DFT results

crystal, symmetry, case, theory, remark, ionization energy [eV], observed
GeSb2SeTe3, R3m, "2D slab, 1 layer", r2SCAN+rVV10, doubtful, 4.89, -
CaSeO3, Pnma, "(110) surface, 5.2 Å film", HSE06@PBE, -, 7.37, -
BeCl2, P-3m1, "2D slab, 2 layers", rev-vdW-DF2, -, 7.78, -
Sc3Y2N5, Immm, "(010) surface, 4.7 Å film", GGA-PBEsol, -, 3.11, -
zincblende ZnO, -, "(110) surface, 6.4 Å film", HSE06@PBE, -, 7.43, "ZnO (P63mc): ionisation energy = 7.7 eV (hole-blocking layer, quoted as HOMO level)"
CaZrS3, Pnma, "(010) surface, 7.4 Å film", GGA-PBEsol, -, 5.48, -
W3Se5S, -, 2D slab, HSEsol, doubtful, 5.54, -
MoSSe, -, sheet, GGA-PBEsol, -, 5.62, -
GaIn2P2As, P3m1, "(11-20) surface, 8.2 Å film", HSE03, -, 5.43, -
WPCl, -, 2D slab, LDA, doubtful, 6.58, -
SnSSe, Cm, "sheet, 1 layer", r2SCAN+D3(BJ), doubtful, 6.46, -
Sn2CGe, R3m, "(11-20) surface, 3.9 Å film", LDA, -, 4.76, -
WMoSSe3, Cm, "sheet, 1 layer", PBE+D3(BJ), doubtful, 5.47, -
2H-CuAlO2, P63/mmc, "(11-20) surface, 5.7 Å film", GGA-PBEsol, -, 4.83, -
B2NP, R3m, "(11-20) surface, 5.8 Å film", GGA-PBEsol, -, 5.37, -
InOBr, Pmmn, "2D slab, 1 layer", r2SCAN+rVV10, -, 7.56, -
LiNaC2, Imm2, "(100) surface, 6.1 Å film", GGA-PBEsol, -, 5.03, -
AlFeF5, Immm, "(100) surface, 5.4 Å film", GGA-PBE, -, 4.59, -
Al2CO, P-6m2, "(11-20) surface, 8.7 Å film", r²SCAN, -, 5.27, -
stishovite (SiO2), -, "(110) surface, 9.0 Å film", HSE06@PBE, -, 9.13, SiO2 (amorphous): ionisation energy = 9.4 eV
HfZrO4, I-4m2, "(100) surface, 4.0 Å film", GGA-PBEsol, -, 7.40, -
chalcopyrite AgGaS2, I-42d, "(110) surface, 14.0 Å film", r2SCAN+D4, -, 6.22, -
ε-InSe, -, "2D slab, 3 layers", PBE+D3(BJ), -, 5.48, -
InI, Cmcm, "(001) surface, 4.7 Å film", LDA, -, 5.64, -